First-principles data

Task: estimate the MS-B86bl result for ordered In2Te0.25Se0.25S0.5 (Cm, monoclinic) (remark: doubtful: it includes the strain energy of another functional's geometry).
Answer: mixing enthalpy with respect to C2/m In4TeS and C2/m In4SeS 2.287 meV per atom